DFT results

amorphous In-Ga-Zn oxide (In:Ga:Zn = 2:1:1), O atom (bonded to 1 In, 1 Ga and 1 Zn; 3.20 Å from the defect) at interstitial H (charge -1; as H on metal; nearest metals Ga at 1.6 Å, In at 2.1 Å, Ga at 2.9 Å, Ga at 3.3 Å and Ga at 3.7 Å) by LAK on r²SCAN geometries (remark: such values missed their lab check; a learned potential made the glass; usually not the lowest form at this charge; includes a lasting rearrangement of the glass) -> NQCC C_Q for ¹⁷O 4.42 MHz